Simulation summary

At the r2SCAN+rVV10 level, polar orthorhombic (Pca21) HfO2 with V on 12.5% of the cation sites and compensating vacancies on 3.12% of the cation sites (stress-free, one quasi-random Hf27V4O64 cell) shows a calculated density of 9.482 g/cm3 and an ω_eff of the polar phonons of 288 cm^-1. According to optB88-vdW//rev-vdW-DF2, CHC(C)CH adsorbed on the Mo (111) facet (remark: the same calculation in rev-vdW-DF2 missed its lab check) has a reaction energy of formation from gaseous CH4 and gaseous H2 of 3.60 eV.